Calculated properties

r²SCAN+rVV10//rev-vdW-DF2 predicts that CHC on the (111) surface of iridium precovered with 5.8 nitrogen atoms per nm² (A = 1.03 nm²) (remark: the same calculation in rev-vdW-DF2 missed its lab check on clean surfaces; the layer rearranges into a higher form than its reference, and a lower one may exist) has a formation energy relative to CH4(g) and H2(g) of 3.71 eV and a shift in adsorption energy vs. the clean surface (positive if weaker) of 1.10 eV.